DFT results

[DFT (PBE)] WReO6 [P4/mmm], +3% biaxial strain in the (110) plane, other dimensions held: electronic density of states near the Fermi level (within about 0.2 eV) = 0.189 states/eV per atom, half-trace of the in-plane stress tensor (compression negative) = 14.17 GPa
[DFT (PBE)] orthorhombic platinum monogermanide: electronic density of states near the Fermi level (within about 0.2 eV) = 0.255 states/eV per atom
[DFT-LDA] orthorhombic Mo2BiTlO6 [Pmm2]: electronic density of states near the Fermi level (within about 0.2 eV) = 0.305 states/eV per atom
[AM05] tetragonal ZnCuO2 [P-4m2], at 4 GPa: electronic density of states near the Fermi level (within about 0.2 eV) = 0.877 states/eV per atom, average Fermi velocity = 1.714 10⁵ m/s
[DFT (PBE)] tetragonal AuNi7 [P4/mmm], -4.5% biaxial strain in the (001) plane: electronic density of states near the Fermi level (within about 0.2 eV) = 1.761 states/eV per atom, near-E_F spin polarization = -77.57 %, maximum site-projected spin moment = 0.640 Bohr magnetons, half-trace of the in-plane stress tensor (compression negative) = -11.99 GPa
[DFT-LDA] hexagonal WTaS2Te2 [P-6m2]: electronic density of states near the Fermi level (within about 0.2 eV) = 0.585 states/eV per atom
[PBE+D3(BJ)] trigonal PtZrSe4 [P-3m1], -0.8% biaxial strain in the (0001) plane: electronic density of states near the Fermi level (within about 0.2 eV) = 0.176 states/eV per atom, strain-induced change in total energy = 1.451 meV per atom, half-trace of the in-plane stress tensor (compression negative) = -1.280 GPa
[vdW-DF-cx] trigonal NbMoS2Se2 [P3m1]: electronic density of states near the Fermi level (within about 0.2 eV) = 0.469 states/eV per atom
[DFT (PBE)] AlRhCo2 [R-3m], on the lattice of IrRhCo2: electronic density of states near the Fermi level (within about 0.2 eV) = 1.222 states/eV per atom, average Fermi velocity = 2.384 10⁵ m/s, near-E_F spin polarization = -31.12 %, maximum site-projected spin moment = 1.320 Bohr magnetons
[WC] tetragonal Co3Fe2 [I4/mmm]: electronic density of states near the Fermi level (within about 0.2 eV) = 1.047 states/eV per atom, maximum site-projected spin moment = 2.532 Bohr magnetons
[PBE+SOC] tetragonal Nb2SiC [P4/mmm], +2% biaxial strain in the (001) plane: electronic density of states near the Fermi level (within about 0.2 eV) = 0.552 states/eV per atom, average Fermi velocity = 5.416 10⁵ m/s
[DFT (PBE)] VFeB8 [P2/m]: electronic density of states near the Fermi level (within about 0.2 eV) = 0.257 states/eV per atom, near-E_F spin polarization = -28.67 %, maximum site-projected spin moment = 0.260 Bohr magnetons